Q: What does HSE06 (partly with r2SCAN force constants) + T-matrix and Boltzmann transport give for Te_{Si} in Si (charge state +1, 1 unpaired electron, free-carrier scattering neglected, defect concentration 1 × 10²⁰ cm⁻³) (remark: the same calculation in r2SCAN missed its lab check on dopants that give free carriers; leaves out scattering by the defect's spin or reorientation; from a small supercell, whose images affect the defect strongly)?
A: The lattice thermal conductivity at 300 K with defect scattering from the mass difference only is 76.8 W/m-K and the κ_lat at 300 K with the defect modeled as a pure force-constant perturbation is 98.3 W/m-K.

Q: What does rev-vdW-DF2 on r2SCAN+rVV10 geometries give for one Y atom on a free-standing h-BN monolayer with a four-atom vacancy (one N atom plus its three nearest neighbors removed) (remark: the same calculation in r2SCAN+rVV10 missed its lab check)?
A: The adsorption energy at the most stable site, relative to the isolated atom (positive = bound) is 12.03 eV, the transition-state energy for penetration relative to the free atom is -12.02 eV, the ΔE_min (ref. adatom on pristine sheet) is -11.45 eV and the saddle-point energy for permeation through the sheet, relative to an adatom on the pristine sheet is -11.45 eV.

Task: estimate the ωB97M-V//ωB97X-D3(BJ) result for the gas-phase dissociative ionization e⁻ + HfCl2(NMe2) → HfCl2 + NMe2⁺ + 2 e⁻ (remark: not checked against measurements; a ground state's spin is unsure; the ion is taken intact, though it has a lower isomer).
Answer: thermodynamic energy threshold E_thr at 0 K 12.76 eV

Task: estimate the r2SCAN-D4//ωB97X-D3(BJ) result for the gas-phase dissociation HfCp2(NH2) → HfCp(NH2) + Cp (remark: not checked against measurements).
Answer: bond cleavage energy at 0 K 4.66 eV

Q: What does HSE06 ΔSCF on r2SCAN+rVV10 geometries give for a Cl atom (in Cl2Ta; bonded to Ta) of the adsorbed product of the step O-H* + (O)2TaCl3* → (O)3TaCl2* + HCl (earlier: TaCl5 binds at O-H and loses Cl as HCl, then the grafted group loses Cl as HCl to another O-H) on amorphous SiO2 with a surface OH density of 4.1 nm⁻² (coverage = 0.69/nm2) (remark: its lab check passed, but had no case like this; one small patch, and a learned potential made the glass; the surface is metastable, as it has a lower form; the product may have lower forms)?
A: The Cl 2p3/2 XPS peak position on a binding-energy scale zeroed at the adsorbate-free surface's vacuum level and calibrated with one measured line is 205.83 eV.

Q: What does a collision-limit estimate on r2SCAN-D4//PBE0-D3(BJ) give for the gas-phase reaction Sb(OSiMe3)3 → Sb(OSiMe3)2 + OSiMe3 (remark: not checked against measurements)?
A: The upper bound on log10(k∞/s⁻¹) at 200 °C is -21.2, the upper bound on log10(k∞/s⁻¹) at 300 °C is -13.8 and the upper bound on log10(k∞/s⁻¹) at 400 °C is -8.6.

Q: What does r2SCAN ΔSCF on r2SCAN+rVV10 geometries give for a surface Zn atom (bonded to 3 O, and to C of the adsorbate; 1.7 Å below the adsorbate-free surface's top heavy atom) beside reacted MgCp2 (split into C5H5Mg (on O and Zn) and C5H5 (on In)) on bare a-InGaZnO4 (coverage = 0.86/nm2) (remark: its lab check passed, but had no case like this; one small patch, and a learned potential made the glass; its calibration, in a metal, may not carry over; other products may be lower)?
A: The Zn 2p3/2 XPS peak position on a binding-energy scale zeroed at the adsorbate-free surface's vacuum level and calibrated with one measured line is 1027.51 eV.

Task: estimate the DFT (PBEsol) result for Al self-diffusion along the Σ11 (113)[1-10] symmetric tilt grain boundary in fcc Al (remark: the same calculation in r2SCAN missed its lab check).
Answer: aluminum vacancy migration barrier in the [1-10] direction 0.18 eV, aluminum vacancy migration barrier in the [33-2] direction 0.55 eV and Al self-interstitial migration energy along [33-2] 0.44 eV

Task: estimate the vdW-DF2 result for TiCp(NMe2)3 adsorbed on bare Cu(111) (0.67 intact molecules per nm²) (remark: the same calculation in r2SCAN+rVV10 missed its lab check).
Answer: binding energy to the surface (negative if bound) -0.71 eV

Task: estimate the LAK on r2SCAN geometries result for an O atom (bonded to 3 In; 3.47 Å from the defect) at an O vacancy (charge +2; the missing O was bonded to 3 In; nearest metals In at 1.9 Å, In at 2.2 Å, In at 2.6 Å, In at 3.5 Å and In at 3.7 Å) in a-In–Ga–Zn–O with cation ratio In:Ga:Zn = 10:1:1 (remark: such values missed their lab check; a learned potential made the glass; the structure isn't a minimum in HSE06; includes a lasting rearrangement of the glass).
Answer: NQCC C_Q for ¹⁷O 4.06 MHz

Task: estimate the r2SCAN+rVV10 result for an unsupported 3-cation-layer HfO2 (100) slab cleaved from the antipolar Pbca phase (hkl relative to a 10.0 Å × 5.2 Å × 5.0 Å cell, unpassivated) (remark: not checked against measurements; it may have no barrier to the lower form; only metastable).
Answer: interlayer spacing between cation layers 1 and 2 (numbered from the surface with the higher vacuum level) 2.659 Å and interlayer spacing between cation layers 2 and 3 (numbered from the surface with the higher vacuum level) 2.282 Å

Task: estimate the r2SCAN meta-GGA result for diffusion of interstitial hydrogen in orthorhombic Ni2Si (Pnma, no. 62) (highest TS for 2D diffusion in the (100) plane, H coordination: 2 Ni + 2 Si) (remark: rough, from a coarse k-mesh).
Answer: relaxation volume 3.5 Å^3

Task: estimate the DFT (PBEsol) result for (Ca, Si)-codoped w-Al0.67Sc0.33N with Ca on 4.17% and Si on 4.17% of cation sites (cell relaxed to zero stress, single Al28Sc16Si2Ca2N48 SQS, lowest-energy polarization inversion path found with no imposed uniformity, 48 f.u.) (remark: not checked against measurements).
Answer: polarization switching barrier 56.3 meV per formula unit

Q: What does r2SCAN with semicore states give for an O atom (bonded to 4 In at 2.09 to 2.63 Å) in a-In–Ga–Zn–O with cation ratio In:Ga:Zn = 2:1:2 (pristine structure from quench run 3) (remark: such values missed their lab check; a learned potential made the glass)?
A: The NQCC C_Q for ¹⁷O is -2.10 MHz.

Task: estimate the LAK on r2SCAN geometries result for an O atom (bonded to 1 In, 1 Ga and 2 Zn; 2.82 Å from the defect) at an O vacancy holding two H (charge +2; as one H on metal and a hydroxyl; the missing O was bonded to 2 In and 2 Ga; nearest metals Ga at 1.8 Å, Ga at 2.2 Å, In at 2.4 Å, In at 2.5 Å and Zn at 3.5 Å) in a-In–Ga–Zn–O with cation ratio In:Ga:Zn = 4:2:3 (remark: such values missed their lab check; a learned potential made the glass).
Answer: NQCC C_Q for ¹⁷O -1.96 MHz

Task: estimate the ωB97M-V//r2SCAN+rVV10 result for the reaction [C2H3O2]* + Mo(PhEt)2 → [C2H3O2]Mo(PhEt)* + PhEt (Mo(PhEt)2 = bis(ethylbenzene)molybdenum) at a full inhibitor layer of acetic acid (bound by AcOH + NH2* → C2H3O2* + NH3; 4.3 per nm²), less one molecule per cell, on a-Si3N4 with an areal density of 4.3 per nm² for NH2 and 4.3 per nm² for NH (A = 1.16 nm² per cell) (remark: not checked against measurements; from a constrained structure, not a true saddle; its edge-sharing tetrahedra may be unusually reactive; one patch of a glass that a learned potential made; the constraint may raise the top; the slab has a lower form).
Answer: TS energy relative to separated reactants 0.94 eV and Ea from the adsorbed state 2.22 eV